{"formula": "VW2", "sg": "I4/mmm", "case": "sheared by +4.5% between the [001] and [110] axes", "xc": "MACE-MPA-0 (machine-learned potential)", "strain energy [meV per atom]": 8.267, "τ_shear [GPa]": 3.941}